Calculated properties

compound & space group & theory & result & experiment \\
\hline
Ir$_{3}$SbS$_{4}$ & No. 5 & r2SCAN+rVV10 & crystal density 10.16 g/cm³; cohesive energy of the solid 5.19 eV atom⁻¹ & - \\
KAlC$_{2}$O$_{6}$ & No. 148 & DFT-PBE & crystal density 2.60 g/cm³; energy relative to competing phases -42 meV/atom; cohesive energy of the solid 5.81 eV atom⁻¹ & - \\
NbRuO$_{4}$ & No. 109 & DFT-r2SCAN & crystal density 6.39 g/cm³; energy relative to competing phases 18 meV/atom; cohesive energy of the solid 6.13 eV atom⁻¹; N(E$_{F}$) 0.11 per eV per atom & - \\
PdSi$_{2}$Se$_{5}$ & No. 8 & optB86b-vdW & crystal density 4.58 g/cm³; energy relative to competing phases 30 meV/atom & - \\
AuMg$_{2}$LiF$_{8}$ & No. 1 & DFT-r2SCAN & crystal density 4.55 g/cm³; energy relative to competing phases 91 meV/atom; cohesive energy of the solid 4.07 eV atom⁻¹ & - \\
W$_{3}$Ta$_{2}$N$_{4}$ & No. 194 & DFT-r2SCAN & crystal density 16.14 g/cm³; energy relative to competing phases 117 meV/atom; cohesive energy of the solid 7.26 eV atom⁻¹; N(E$_{F}$) 0.26 per eV per atom & - \\
diiron trioxide & No. 8 & DFT-r2SCAN & crystal density 4.85 g/cm³; energy relative to competing phases 78 meV/atom; cohesive energy of the solid 5.18 eV atom⁻¹ & Fe2O3 (R-3c): density = 5.1 g/cm³ (293 K), cohesive energy = 2402 kJ/mol, or 4.979 eV per atom (atomisation enthalpy at 298 K, from tabulated formation and atomisation enthalpies, thermochemical cycle) \\
BC2N & R3m & DFT-r2SCAN & crystal density 3.48 g/cm³; energy relative to competing phases 281 meV/atom; cohesive energy of the solid 6.96 eV atom⁻¹ & - \\